First-principles data

Within RPBE ΔSCF on r2SCAN+rVV10 geometries, a surface Co atom (bonded to H and 7 Si; 0.5 Å below the adsorbate-free surface's top heavy atom; one of 2 alike) beside reacted trisilylamine (split into H7NSi3 (on Co and Si), H (on Co) and H (on Co and Si)) on uncovered (111) face of CoSi2 with a terminal silicon–cobalt–silicon trilayer (adsorbed at a surface density of 0.91 × 10¹⁴ per cm²) (remark: its lab check passed, but had no case like this; other products may be lower) is found to have a Co 2p3/2 core-level shift with respect to the substrate line of -0.02 eV.

A surface Co atom (bonded to H and 9 Co; level with the adsorbate-free surface's top heavy atom; one of 2 alike) beside reacted SiH4 (split into SiH3 (on Co) and H (on Co)) on bare Co(0001) slab (adsorbed at a surface density of 1.19 × 10¹⁴ per cm²) was studied in r2SCAN ΔSCF on r2SCAN+rVV10 geometries (remark: its lab check passed, but had no case like this; other products may be lower; about the mean of a spin-split line), where its Co 2p3/2 core-level shift with respect to the substrate line equals -0.03 eV, its Co 2p3/2 CLS in the initial-state approximation, relative to the substrate peak equals -0.05 eV and its final-state component of the Co 2p3/2 CLS (referenced to the substrate line) equals 0.02 eV.